low-density a-InGaZnO4 model with ρ = 4.75 g·cm⁻³, O atom (bonded to 1 In, 1 Ga and 1 Zn; 2.43 Å from the defect) at an O vacancy holding one H (charge -1; as H on metal; the missing O was bonded to 2 In, 1 Ga and 1 Zn; nearest metals Zn at 2.1 Å, Ga at 2.2 Å, In at 2.6 Å, Ga at 3.2 Å and In at 3.2 Å); r2SCAN (remark: such values missed their lab check; a learned potential made the glass; it may ionize in a larger cell; metals trap two of the electrons, and in HSE06 such forms are almost never as stable as charge +1; includes a lasting rearrangement of the glass); ¹⁷O quadrupole coupling C_Q (eQV_zz/h) 5.05 MHz; electric-field-gradient (EFG) asymmetry η 0.80